Compound & Space group & Case & Method & Remark & Result \\
\hline
Al(CH₃CH(CH₃)O)(CH₃)₂ + CH₃CH₂OH → Al(CH₃CH(CH₃)O)(CH₃CH₂O)(CH₃) + CH₄ (gas phase) & - & - & PW6B95-D3(BJ)//ωB97X-D3(BJ) & the same calculation in ωB97M-V missed its lab check on activation energies & singlet TS enthalpy relative to isolated reactants (T = 298 K) -18.2 kJ mol⁻¹ \\
baddeleyite-type HfO₂ & - & hafnium-site niobium adjacent to hafnium-site lanthanum, charge -1, spin 1/2, about C1 symmetry, nucleus: Nb with 7 O at 1.97 to 2.27 Å, part of the defect and with the most spin & HSE06 & transition-metal guests' couplings missed their lab check; the orbital term is left out, and may be large & dipolar ⁹³Nb hyperfine coupling T (A∥ = A_iso + 2T) -101 MHz \\
4H-SiC & - & carbon-site chlorine adjacent to silicon-site beryllium, 4H polytype, charge 0, spin 1/2, on the hexagonal site of C and the quasi-cubic site of Si, about C1 symmetry, nucleus: Si with 4 C at 1.88 to 1.89 Å and 1 Si at 2.63 Å, 2.63 Å from the atom with the most spin & DD-PBE0 on HSE06 geometries & rough, as it's sensitive to the k-mesh; the isotropic part lacks core polarization & Si-29 contact hyperfine constant -39.3 MHz; axial component b of the ²⁹Si hyperfine tensor (A∥ = a + 2b) -1.48 MHz \\
clean Rh(111) & - & surface Rh atom (bonded to 9 Rh, and to C and Ni of the adsorbate; 0.1 Å above the adsorbate-free surface's top heavy atom) beside the adsorbed product of the step Ni(CO)4 → Ni(CO)3* + CO*, coverage 1.01 per nm² & PBEsol ΔSCF on r2SCAN+rVV10 geometries & its lab check passed, but had no case like this; the product may have lower forms & Rh 3d5/2 BE (vs. E_F, one-point calibration to experiment) 306.90 eV; Rh 3d5/2 BE shift from the substrate signal -0.32 eV \\
amorphous indium-gallium oxide (1:2 In:Ga) & - & Ga atom (bonded to 5 O at 1.90 to 2.00 Å), defect-free, quenched sample 3 & HSE06 on r2SCAN geometries & such values missed their lab check; a learned potential made the glass & NQCC C_Q for Ga-71 13.8 MHz \\
alpha-Al₂O₃ & R-3c & aluminum-site carbon, net spin 1 μB at charge 0 and 0 μB at charge -1 & HISS + one-dimensional multiphonon theory with HSE06 coupling & it has rearranged away from the named sites; other routes probably dominate; such values missed their lab check badly, and real capture can be far faster & direct MPE hole capture cross section at room temperature (initial charge -1) 2.9e-22 cm² \\
reaction SiH3Cl* → SiH3* + Cl* on Si-terminated MnP-type RhSi(011) (axes b < a < c) precovered with 4.4 PF3 per nm² & - & 1.58 nm² cell & harmonic transition-state theory on RPBE//rev-vdW-DF2 & an adsorbed state may be short-lived; the reactant is unbound in this method, so this means little & log10 of the forward rate coefficient in s⁻¹ at 200 °C -12.5; log10 of the forward rate coefficient in s⁻¹ at 300 °C -8.4; log10 of the forward rate coefficient in s⁻¹ at 400 °C -5.6 \\
Bi on Mo's site in free-standing monolayer 2H-MoTe2 & - & - & HSE06 & such sites, shapes and spins missed their lab check & d_NN(Bi–Te), q = +1 2.97 Å; Bader charge on Bi (q = +1) 0.79 e; d_NN(Bi–Te), q = 0 2.99 Å; Bader charge on Bi (q = 0) 0.82 e; d_NN(Bi–Te), q = -1 2.96 Å; Bader charge on Bi (q = -1) 0.84 e \\
reaction Hf(NH2)CpCl3* → HfCpCl3* + NH2* on Hf/N-terminated HfN(100) & - & - & rev-vdW-DF2 & - & Hf-N bond length in the transition state (breaking bond) 2.92 Å; imaginary frequency of the transition state (magnitude, rigid slab) 220 1/cm; net atomic Bader charges summed over the adsorbate in the transition state -1.28 e; ZPVE correction to the forward barrier height -0.01 eV \\
gaseous CoCp(vtms)⁻ & - & doublet, anion of: (cyclopentadienyl)(vinyltrimethylsilane)cobalt & ωB97X-D3(BJ) & - & zero-point energy 6.442 eV \\
W(110)/monoclinic HfO₂(010)/W(110) with an excess of 5.6 O atoms nm⁻² & - & O atom (bonded to 1 Hf at 2.06 Å and 3 W at 2.08 to 2.19 Å; 2.9 Å from the defect's centre; 1.3 Å outside the electrode's outer plane) at C on O's site (1.5 Å outside the electrode's outer plane) in a stack & LAK ΔSCF on r2SCAN geometries & atoms' shifts narrowly missed their lab check; one small model of the interface; the oxide's binding energies are probably too high & Fermi-level-referenced O 1s binding energy (calibrated with one measured line) 531.39 eV \\
amorphous In2O3 & - & O atom (bonded to 3 In; to 4 In without the defect; 3.37 Å from the defect) at an O vacancy (charge 0; the missing O was bonded to 4 In; nearest metals In at 2.0 Å, In at 2.2 Å, In at 2.5 Å, In at 2.5 Å and In at 3.4 Å) & HSE06 on r2SCAN geometries & such values missed their lab check; a learned potential made the glass; it may ionize in a larger cell & ¹⁷O NMR quadrupolar coupling parameter C_Q 5.41 MHz \\
thermal ALD of CuAl2 on Al-terminated θ-CuAl2(001) from [CuI]3, then Al(CH3)2Cl, then H2 & - & doses: 10 Pa for 2 s then 100 Pa for 10 s then 100 Pa for 10 s, with 5 s purges & a mean-field microkinetic model on RPBE//rev-vdW-DF2 (worse than guessing on published processes) & this model missed its lab check; growth may be false or begin too cold, as the functionals may put it too far downhill; growth from the precursor alone may be false; saturation is unsure, as dense layers rebuild the surface; unlimited, CVD-like growth from an endless supply of gas, off the film's composition, with solid C favoured; the amount may depend on the film's assumed reach; the co-reactant alone keeps depositing its own metal & net GPC (Al, 400 °C) 170 atoms/nm² \\
SiHI₃ on Ni-terminated δ-Ni₂Si(100) (b < a < c setting) with 2.9 PF₃ nm⁻² preadsorbed & - & 1.05 nm² cell & r2SCAN+rVV10//rev-vdW-DF2 & the same calculation in rev-vdW-DF2 missed its lab check on clean surfaces; the layer rearranges into a higher form than its reference, and a lower one may exist; an adsorbate has partly split; an adsorbed state may be short-lived; it may split as it lands & adsorption energy penalty vs. the clean surface (positive = weaker binding) 0.05 eV \\
amorphous In-Zn oxide (In:Zn = 1:2) & - & Zn atom (bonded to 4 O; 2.93 Å from the defect) at interstitial H (charge +1; as a hydroxyl; nearest metals Zn at 2.4 Å, Zn at 2.4 Å, Zn at 2.5 Å, Zn at 2.6 Å and In at 2.8 Å) & r2SCAN & not checked against measurements; a learned potential made the glass; without the cell's charged background, about 0.2 eV higher per unit of positive charge; with the core hole its sign may differ & initial-state Zn 1s binding energy relative to the average for zinc in the defect-free film 0.27 eV; initial-state Zn 1s core-level shift (CLS) from the same atom's binding energy in the pristine structure 0.02 eV \\
rhombohedral AlLaO₃ & R-3c & aluminum vacancy adjacent to aluminum-site silicon, charge -2, C1 symmetry, atom: the defect's Si, with 6 O as neighbours & r2SCAN & - & Einstein wavenumber ν̃_E in the stiffest direction with the remaining atoms held fixed 588 1/cm; single-atom vibrational frequency along the axis of intermediate stiffness with all other atoms frozen 458 1/cm; Einstein wavenumber along the softest principal axis (all other atoms fixed) 456 1/cm \\
the reaction Al(CH3CH(CH2)CH3)3Cl* + ZrCpCl2* → Al(CH3CH(CH2)CH3)2Cl* + Zr(CH3CH(CH2)CH3)CpCl2* on Al-terminated D023-ZrAl3(110) & - & - & rev-vdW-DF2 & this method missed its lab check & activation energy relative to the separately adsorbed reactants 1.49 eV \\
atomic I adsorbed on Co/Si-terminated CoSi(100) precovered with 3.2 Me-amd per nm² & - & 1.56 nm² cell, Me-amd: N,N'-dimethylacetamidinate & RPBE//rev-vdW-DF2 & the same calculation in rev-vdW-DF2 missed its lab check on clean surfaces; the layer has a lower arrangement that the search missed & adsorption energy ΔE_ads (exothermic negative) -1.48 eV \\
thermal ALD of TiSi2 on Si-terminated C49-TiSi2(021) (axes a < c < b) from TiBr4, then Si2Cl6, then H2 & - & doses: 10 Pa for 2 s then 100 Pa for 10 s then 100 Pa for 10 s, with 5 s purges & a mean-field microkinetic model on r2SCAN+rVV10//rev-vdW-DF2 (worse than guessing on published processes) & this model missed its lab check; no growth of TiSi2; that may be false, as this functional puts deposition too far uphill; not yet steady & net GPC (Si, 300 °C) -0.023 atoms/nm²; net GPC (Ti, 300 °C) -0.011 atoms/nm² \\
clean (100) facet of the cubic polymorph of TaN (distorted structure) & - & C atom (bonded to 3 H and C; one of 4 alike) of intact adsorbed Si(OEt)4, coverage 0.65 per nm² & r2SCAN ΔSCF on r2SCAN+rVV10 geometries & not checked against measurements; the thin slab distorts; the surface is metastable, as it has a lower form; the slab is probably too thin, so it may be 0.4 eV off & initial-state part of the C 1s shift (relative to C bonded to 3 H and C in gaseous Si(OEt)4, after adding the adsorbate-free surface's work function) 0.89 eV \\
wurtzite-structure ZnS with 8.33% of its cation sites occupied by Cd & - & stress-free, one quasi-random Zn44Cd4S48 cell, single domain & r2SCAN & not checked against measurements & e33 0.19 C/m²; e31 -0.16 C/m²; e15 -0.12 C/m²; e31,f -0.22 C/m² \\
pristine (110) surface of rutile GeO₂ & - & ordered monolayer of the phosphonic acid C4H11O3P (R-PO(OH)2 → RPO3H* + H*, R = butyl, H* on a surface anion), 3.74 molecules per nm², 2 per cell & rev-vdW-DF2 & sensitive to the slab's thickness; a proton has passed between the heads, so the equation gives their average form & tail gauche bond count 0 per cell; average number of molecule–surface bonds 1.5 per molecule; mean O_ads–Ge_surf bond length 1.93 Å \\
amorphous In-Ga-Zn oxide (In:Ga:Zn = 1:3:6) & - & O atom (bonded to 1 Ga and 2 Zn at 1.83 to 1.98 Å), defect-free, quenched sample 5 & r2SCAN & such values missed their lab check; a learned potential made the glass; the sign means little, as η is near 1 & ¹⁷O NMR quadrupolar coupling parameter C_Q 4.91 MHz; electric field gradient asymmetry parameter 0.91 \\
diamond cubic Si & - & interstitial chlorine adjacent to a substitutional selenium impurity, charge 0, spin 1/2, about Cs symmetry, nucleus: Si with 4 Si at 2.36 to 2.37 Å, 5.84 Å from the atom with the most spin, mean of 2 alike & PBEsol on HSE06 geometries & probably depends on the cell's size; sensitive to the k-mesh; the isotropic part lacks core polarization & Si-29 contact hyperfine constant -20.3 MHz; axial component b of the ²⁹Si hyperfine tensor (A∥ = a + 2b) -0.14 MHz \\
bare β-Ga₂O₃ (010) surface & - & Cl atom (bonded to O of the surface) of reacted Cl2 (split into Cl (on O) and Cl (on Ga)), coverage 0.73 per nm² & r2SCAN on r2SCAN+rVV10 geometries & the surface is metastable, as it has a lower form; other products may be lower; less sure, as electrons probably drifted into a level that the hole pulls down & Bader atomic charge q(Cl) in the core-hole final state, hole charge counted 0.49 e; adsorbate's uptake of Bader electrons in response to core ionisation (overstates the charge transfer) 0.66 \\
the third intermediate in the aqueous cleavage of the Si-Ge bond of SiH2(GeH3)-GeH3 (a cluster model of SiGe) by HF2⁻ & - & 4 further explicit waters, etchant at 1 mol/L, associative path; at this point: with the bond broken and a new group on the center & ωB97M-V/SMD//B3LYP-D4 & - & IAO atomic charge at the Si centre 0.99 e; IAO charge on the leaving Ge -0.33 e \\
diffusion of the pair of substitutional Mn and a vacancy on Ru sites along the Σ5 (310)[001] symmetric tilt grain boundary in CsCl-type RuAl & - & - & RPBE & not checked against measurements & E_seg relative to the same defect in bulk RuAl (negative = bound) -0.99 eV \\
c-BN & - & nitrogen-site carbon adjacent to boron-site carbon, charge 0, C3v symmetry & HSE06 at r2SCAN's lattice & - & carbon–carbon bond distance in the defect centre 1.498 Å \\
a 5-atom Nb cluster on bare tetragonal W2N(001), of the β-Mo2N type & - & unreacted with the surface & RPBE & the same calculation in r2SCAN+rVV10 missed its lab check; rests on an intact structure that is metastable against reacting with the surface; the surface is metastable, as it has a lower form & E_upright/heaped − E_flat -0.03 eV \\
Mg-for-Si substitution at one site in the top plane of the Si-terminated hexagonal MoSi₂(10-11) surface & - & - & BEEF-vdW on rescaled rev-vdW-DF2 geometries & the same calculation in rev-vdW-DF2 missed its lab check on pure metals & E_sub (Mg replacing Si, solid Mg and Si as references) 0.21 eV; ΔE_seg (this site minus the equivalent site at 4.5 Å depth) -1.16 eV \\
an extra Ir atom in amorphous Zr2Al2O7 & - & mean over cells' lowest sites & r2SCAN & not checked against measurements; a learned potential made the glass & trap level E_t − E_v (+1/+3) 1.52 eV; trap level E_t − E_v (−1/+1) 2.89 eV \\
cubic BN (F-43m) with Mg on 6.25% of the B sites (5.3×10²¹ cm⁻³) & - & periodic array of neutral dopants, at the undoped r2SCAN lattice, no spin-orbit coupling & TASK on r2SCAN geometries & the same calculation in HSE06 missed its lab check & optical m* (undoped host, RBA, same hole density p) 0.723 m_0; rigid-band unscreened plasma energy of the pristine host at equal hole density 3.18 eV \\